MgVSiO5 in P1 / r2SCAN+U and HSE06 / largest longitudinal e: 2.92 C/m² / largest longitudinal d: 21.7 pC/N / largest shear d: 30.5 pC/N / size of hydrostatic d: 17.0 pC/N / largest longitudinal g: 105 mV m/N / largest thickness coupling k2: 24.0 %